PBEsol gives Hg3Mg3Se5Te [P3m1] an elastic constant C44 of 11.94 GPa, a Hill-averaged Poisson ratio of 0.367, an aggregate compressional wave velocity V_P of 3.333 km/s, a transverse elastic wave velocity in the polycrystal of 1.527 km/s and a Θ_D (elastic) of 167.8 K. PBEsol gives Cu4InY3O8 [R-3m] an elastic constant C44 of 14.44 GPa, a maximum zone-centre vibrational frequency of the computational cell of 665.8 cm^-1, a formation energy referenced to the R-3m phases of YCuO2 and InCuO2 of 21.05 meV/atom, a Hill-averaged Poisson ratio of 0.378, an aggregate compressional wave velocity V_P of 5.673 km/s and a transverse elastic wave velocity in the polycrystal of 2.512 km/s. SevenNet-l3i5 (machine-learned potential) gives Hg2Mg2Se3Te [P3m1] an elastic constant C44 of 11.74 GPa, a Hill-averaged Poisson ratio of 0.349, an aggregate compressional wave velocity V_P of 3.211 km/s, a transverse elastic wave velocity in the polycrystal of 1.548 km/s and a Θ_D (elastic) of 165.4 K. PBEsol predicts that Ga3InP2Sb2 [P-4m2] has an elastic constant C44 of 43.45 GPa, a Hill-averaged Poisson ratio of 0.264, an empirical Vickers hardness estimate of 5.168 GPa, an aggregate compressional wave velocity V_P of 4.559 km/s, a transverse elastic wave velocity in the polycrystal of 2.583 km/s and a Θ_D (elastic) of 290.7 K. PET-OMat-S (machine-learned potential) gives Zn2Ni3Cr [P4/mmm] an elastic constant C44 of 107.6 GPa, a Hill-averaged Poisson ratio of 0.304, an aggregate compressional wave velocity V_P of 5.587 km/s, a transverse elastic wave velocity in the polycrystal of 2.966 km/s and a Θ_D (elastic) of 434.8 K. PET-OMat-S (machine-learned potential) predicts that Al4AsSb3 [P3m1] has an elastic constant C44 of 24.86 GPa, a Hill-averaged Poisson ratio of 0.260, an empirical Vickers hardness estimate of 4.436 GPa, an aggregate compressional wave velocity V_P of 4.763 km/s, a transverse elastic wave velocity in the polycrystal of 2.713 km/s and a Θ_D (elastic) of 293.9 K. PET-OMat-S (machine-learned potential) gives B4N2PAs [P3m1] an elastic constant C44 of 138.8 GPa, a Hill-averaged Poisson ratio of 0.214, an empirical Vickers hardness estimate of 20.69 GPa, an aggregate compressional wave velocity V_P of 9.777 km/s, a transverse elastic wave velocity in the polycrystal of 5.896 km/s and a Θ_D (elastic) of 922.0 K. PET-MAD-S 1.6 (machine-learned potential) predicts that PbRbSbBr6 [P312] has an elastic constant C44 of 5.79 GPa, a maximum zone-centre vibrational frequency of the computational cell of 158.5 cm^-1, a Hill-averaged Poisson ratio of 0.360, an aggregate compressional wave velocity V_P of 1.938 km/s, a transverse elastic wave velocity in the polycrystal of 0.906 km/s and a Θ_D (elastic) of 88.10 K. Stillinger-Weber (force field) predicts that Hg4Cd2STe5 [P3m1] has an elastic constant C44 of 15.41 GPa, a Hill-averaged Poisson ratio of 0.331, an aggregate compressional wave velocity V_P of 3.068 km/s, a transverse elastic wave velocity in the polycrystal of 1.541 km/s and a Θ_D (elastic) of 161.8 K. MACE-MPA-0+D3(BJ) (machine-learned potential) predicts that ordered Hg0.5Zn0.5Se [I-42d] has an elastic constant C44 of 26.52 GPa, a maximum zone-centre vibrational frequency of the computational cell of 213.3 cm^-1, a Hill-averaged Poisson ratio of 0.364, an aggregate compressional wave velocity V_P of 3.346 km/s, a transverse elastic wave velocity in the polycrystal of 1.546 km/s and a Θ_D (elastic) of 175.3 K. SevenNet-0 (machine-learned potential) predicts that ordered Cs0.5K0.5H [R3m] has an elastic constant C44 of 4.90 GPa, a Hill-averaged Poisson ratio of 0.280, an aggregate compressional wave velocity V_P of 2.929 km/s, a transverse elastic wave velocity in the polycrystal of 1.619 km/s and a Θ_D (elastic) of 176.3 K. PET-OMat-S (machine-learned potential) gives Ag2BeGeSe4 [I-42m] an elastic constant C44 of 30.65 GPa, a maximum zone-centre vibrational frequency of the computational cell of 463.9 cm^-1, a Hill-averaged Poisson ratio of 0.308, an aggregate compressional wave velocity V_P of 3.954 km/s, a transverse elastic wave velocity in the polycrystal of 2.081 km/s and a Θ_D (elastic) of 241.1 K. PET-OMat-S (machine-learned potential) predicts that ordered Hg0.375Zn0.625S [P3m1] has an elastic constant C44 of 22.47 GPa, a Hill-averaged Poisson ratio of 0.318, an aggregate compressional wave velocity V_P of 4.107 km/s, a transverse elastic wave velocity in the polycrystal of 2.121 km/s and a Θ_D (elastic) of 250.1 K. SOGGA predicts that In2Al2PBi3 [P3m1] has an elastic constant C44 of 15.37 GPa, a Hill-averaged Poisson ratio of 0.321, an aggregate compressional wave velocity V_P of 3.355 km/s, a transverse elastic wave velocity in the polycrystal of 1.721 km/s and a Θ_D (elastic) of 182.3 K. PET-MAD-S 1.6+D3(BJ) (machine-learned potential) gives Au3RbS2 [P-3m1] an elastic constant C44 of 10.89 GPa, a Hill-averaged Poisson ratio of 0.342, an aggregate compressional wave velocity V_P of 1.858 km/s, a transverse elastic wave velocity in the polycrystal of 0.910 km/s and a Θ_D (elastic) of 102.2 K. PET-OMAD-S (machine-learned potential) predicts that NbTi3Ge2 [I4mm] has an elastic constant C44 of 63.42 GPa, a Hill-averaged Poisson ratio of 0.326, an aggregate compressional wave velocity V_P of 5.618 km/s, a transverse elastic wave velocity in the polycrystal of 2.857 km/s and a Θ_D (elastic) of 379.2 K. SevenNet-0 (machine-learned potential) gives SrAu3Zn2 [P6/mmm] an elastic constant C44 of 19.57 GPa, a Hill-averaged Poisson ratio of 0.395, an aggregate compressional wave velocity V_P of 3.183 km/s, a transverse elastic wave velocity in the polycrystal of 1.329 km/s and a Θ_D (elastic) of 163.0 K. SevenNet-0+D3(BJ) (machine-learned potential) gives La2Na2SSe3 [P3m1] an elastic constant C44 of 7.40 GPa, a Hill-averaged Poisson ratio of 0.328, an aggregate compressional wave velocity V_P of 3.458 km/s, a transverse elastic wave velocity in the polycrystal of 1.750 km/s and a Θ_D (elastic) of 193.8 K. PET-OMAD-S (machine-learned potential) predicts that IrV2C [R3m] has an elastic constant C44 of 111.5 GPa, a Hill-averaged Poisson ratio of 0.297, an aggregate compressional wave velocity V_P of 6.297 km/s, a transverse elastic wave velocity in the polycrystal of 3.385 km/s and a Θ_D (elastic) of 502.8 K. PBEsol gives SnHgCuAgTe4 [I-4] an elastic constant C44 of 23.06 GPa, a Hill-averaged Poisson ratio of 0.350, an aggregate compressional wave velocity V_P of 3.225 km/s, a transverse elastic wave velocity in the polycrystal of 1.550 km/s and a Θ_D (elastic) of 165.0 K. r2SCAN predicts that SbInSe3 [R3c] has an elastic constant C44 of 4.04 GPa. MACE-MPA-0 (machine-learned potential) predicts that InYS2 [R-3m] has an elastic constant C44 of 15.65 GPa, a Hill-averaged Poisson ratio of 0.243, an aggregate compressional wave velocity V_P of 3.900 km/s, a transverse elastic wave velocity in the polycrystal of 2.273 km/s and a Θ_D (elastic) of 252.2 K. MACE-MPA-0 (machine-learned potential) gives Sr4CdO5 [I4/mmm] an elastic constant C44 of 54.31 GPa, a Hill-averaged Poisson ratio of 0.237, an aggregate compressional wave velocity V_P of 5.505 km/s, a transverse elastic wave velocity in the polycrystal of 3.231 km/s and a Θ_D (elastic) of 416.5 K. PET-OMAD-S (machine-learned potential) predicts that SrSnS2 [P4/mmm] has an elastic constant C44 of 15.59 GPa, a Hill-averaged Poisson ratio of 0.273, an aggregate compressional wave velocity V_P of 4.454 km/s, a transverse elastic wave velocity in the polycrystal of 2.487 km/s and a Θ_D (elastic) of 281.2 K.